Simulation summary

Within PBEsol, ordered W₀.₅Mo₀.₅O₃ (P2₁, #4) (remark: doubtful) is found to have a hole effective mass (harmonic mean over directions) of 1.718 mₑ.
Within rVV10, In3AlP4 (Cm) is found to have a hole effective mass (harmonic mean over directions) of 0.155 mₑ.
HfTi₅C₃N₃ (Cm, #8) was studied in GFN1-xTB (tight binding), where its wavenumber of the lowest-lying optical phonon at the Brillouin zone centre (negative if imaginary) equals 121.7 cm^-1.
Within PET-OMAD-S (machine-learned potential), MgAl₄ZrN₆ (Cm, #8) is found to have a G_Hill of 84.93 GPa, a Young's modulus (Voigt–Reuss–Hill average) of 218.4 GPa, a ν_VRH of 0.286, a longitudinal sound velocity v_l (polycrystalline) of 8.750 km s⁻¹, a polycrystalline shear wave velocity of 4.790 km s⁻¹ and an elastic-constant Debye temperature T_D of 704.6 K.